Computed values

Calculations on ordered MgS0.2Se0.2Te0.6 in #160 with hybrid DFT (HSE06) yield a calculated direct band gap of 2.543 eV.